Zn2SnO4 (P4122) with Hf on 3.12% of the Zn sites (7.7×10²⁰ cm⁻³) (periodic array of neutral dopants, site beside 6 O, at the undoped r2SCAN lattice, no spin-orbit coupling) was studied in LAK on r²SCAN geometries (remark: the same calculation in HSE06 missed its lab check), where its Fermi level above the valence band edge equals 3.575 eV, its rise of the absorption edge equals 1.304 eV, its optical effective mass of the electrons equals 0.474 m_e and its unscreened plasma energy equals 2.12 eV. rutile GeO₂ (P42/mnm) doped with Sb on 6.25% of the Ge sites (2.2×10²¹ cm⁻³) (neutral dopants in a periodic supercell, undoped r2SCAN lattice parameters, without SOC) was studied in r2SCAN (remark: the same calculation in HSE06 missed its lab check), where its Fermi level above the valence band edge equals 3.887 eV, its rise of the absorption edge equals 1.735 eV, its optical effective mass of the electrons equals 0.564 m_e and its unscreened plasma energy equals 2.34 eV. tungsten-doped Zn₂SnO₄ (P₄₁₂₂) with W substituting on 6.25% of Sn sites (7.7×10²⁰ cm⁻³) (neutral dopants in a periodic supercell, undoped r2SCAN lattice parameters, without SOC) was studied in LAK on r²SCAN geometries (remark: the same calculation in HSE06 missed its lab check; dopant states pin the Fermi level, so the carrier count is an estimate), where its Fermi level above the valence band edge equals 3.138 eV and its rise of the absorption edge equals 0.865 eV. Within r2SCAN, α-Ga₂O₃:Ta (R-3c) with Ta_Ga on 6.25% of Ga sites, 2.6×10²¹ cm⁻³ (neutral dopants in a periodic supercell, undoped r2SCAN lattice parameters, without SOC) (remark: the same calculation in HSE06 missed its lab check; dopant states pin the Fermi level, so the carrier count is an estimate) is found to have a Fermi level above the valence band edge of 4.691 eV, an optical effective mass of the electrons of 0.427 m_e and a unscreened plasma energy of 1.61 eV. Within LAK on r²SCAN geometries, rutile GeO₂ (P42/mnm) doped with Cl on 3.12% of the O sites (2.2×10²¹ cm⁻³) (neutral dopants in a periodic supercell, undoped r2SCAN lattice parameters, without SOC) (remark: the same calculation in HSE06 missed its lab check) is found to have a Fermi level above the valence band edge of 4.306 eV, a rise of the absorption edge of 1.742 eV, an optical effective mass of the electrons of 0.605 m_e and a unscreened plasma energy of 2.26 eV. Within r2SCAN, InGaZnO4 (R3m) with F on 1% of the O sites (4.9×10²⁰ cm⁻³) (crystal with Ga and Zn in separate layers, periodic array of neutral dopants, site beside 1 Ga and 3 Zn, at the undoped r2SCAN lattice, site symmetry 3m, no spin-orbit coupling) (remark: the same calculation in HSE06 missed its lab check; another form is close in energy, and other methods may prefer it) is found to have a Fermi level above the valence band edge of 2.526 eV, a rise of the absorption edge of 0.784 eV, an optical effective mass of the electrons of 0.355 m_e and a unscreened plasma energy of 1.38 eV. Within r2SCAN, Te-doped BP (F-43m, 3.12% of P sites substituted, 1.3×10²¹ cm⁻³) (neutral dopants in a periodic supercell, undoped r2SCAN lattice parameters, without SOC) (remark: the same calculation in HSE06 missed its lab check) is found to have a Fermi level above the valence band edge of 1.662 eV, an optical effective mass of the electrons of 0.416 m_e and a unscreened plasma energy of 2.11 eV. InN (P63mc) with Si on 2.78% of the In sites (8.9×10²⁰ cm⁻³) (periodic array of neutral dopants, at the undoped r2SCAN lattice, no spin-orbit coupling) was studied in HSE06 on r²SCAN geometries (remark: this method missed its lab check), where its Fermi level above the valence band edge equals 2.145 eV, its rise of the absorption edge equals 1.655 eV, its optical effective mass of the electrons equals 0.384 m_e and its unscreened plasma energy equals 1.79 eV. Within HSE06 on r²SCAN geometries, InGaZnO₄ (R3m) containing 1.4×10²¹ cm⁻³ of Ce_Zn defects (11.1% of Zn sites) (Ga and Zn on separate crystal planes, periodically arranged neutral dopants, cell fixed to the undoped r2SCAN one, spin-orbit interaction omitted) (remark: this method missed its lab check; the Fermi level is uncertain) is found to have a Fermi level above the valence band edge of 4.391 eV and a rise of the absorption edge of 1.408 eV. cubic BN (F-43m) with O on 1.56% of the N sites (1.3×10²¹ cm⁻³) (periodic array of neutral dopants, at the undoped r2SCAN lattice, no spin-orbit coupling) was studied in r2SCAN (remark: the same calculation in HSE06 missed its lab check; the Fermi level is uncertain), where its Fermi level above the valence band edge equals 5.269 eV. cerium-doped α-Ga₂O₃, R-3c, with Ce substituting for 1.56% of the Ga atoms (6.5×10²⁰ /cm³) (neutral dopants in a periodic supercell, undoped r2SCAN lattice parameters, without SOC) was studied in TASK on r²SCAN geometries (remark: the same calculation in HSE06 missed its lab check; dopant states pin the Fermi level, so the carrier count is an estimate), where its Fermi level above the valence band edge equals 4.926 eV. Within r2SCAN, cubic BN (F-43m) with a 3.12% Se fraction on the N sublattice (2.7×10²¹ cm⁻³) (neutral dopants in a periodic supercell, undoped r2SCAN lattice parameters, without SOC) (remark: the same calculation in HSE06 missed its lab check; the Fermi level is uncertain) is found to have a Fermi level above the valence band edge of 5.261 eV.